β-Si3N4(0001) with 6.0 NH2 and 6.0 NH per nm², band of the rock of CH3 bonded to C (mixed with the rock of CH2 bonded to C and Ru; the lower in wavenumber of 2 such; 2 modes per cell) at the reacting site after the step Ru(dmbd)(CO)3 → Ru(dmbd)(CO)2* + CO (dmbd = 2,3-dimethylbutadiene), 1.5 nm² cell by DFT-PBEsol (remark: such values missed their lab check in r2SCAN+rVV10; the product may have lower forms) -> intensity-weighted centroid of the harmonic frequencies 955 cm⁻¹
low-cristobalite SiO₂(101) (single-silanol coverage: 4.9 nm⁻²), band of the antisymmetric Si-C stretch of CH3 bonded to Si (mixed with the motion of the slab's own bonds; rock of CH3 bonded to Si; 2 modes per cell) at the reacting site before the step O-SiMe3* + MoO2Cl2 → O-MoO2Cl* + SiMe3Cl (earlier: SiMe3(NMe2) binds at O-H and loses NMe2 as HNMe2), 1.6 nm² cell by r2SCAN+rVV10 (remark: such values missed their lab check in r2SCAN+rVV10; less sure, as it couples to atoms that were held) -> intensity-weighted centroid of the harmonic frequencies 690 cm⁻¹, harmonic frequency with H replaced by D 589 cm⁻¹
amorphous InGaZnO₄ with 6.9 OH/nm², band of the bend of OH bonded to Ga and In (the lower in wavenumber of 2 such; one mode per cell) at the reacting site before the step O-H* + O-SiMe2(NMe2)* → (O)2SiMe2* + HNMe2 (earlier: SiMe2(NMe2)2 binds at O-H and loses NMe2 as HNMe2), 1.2 nm² cell by r2SCAN+rVV10 (remark: such values missed their lab check in r2SCAN+rVV10; one small patch, and a learned potential made the glass) -> harmonic frequency ω 1004 cm⁻¹
bare Ir(111), band of the Mo-Cl stretch of Cl bonded to Mo (one mode per cell) at the reacting site before the step MoO2Cl* → MoO2* + Cl* (earlier: MoO2Cl2 dissociates at its bond to Cl), 1.0 nm² cell by DFT-PBEsol (remark: such values missed their lab check in r2SCAN+rVV10) -> harmonic frequency ω 422 cm⁻¹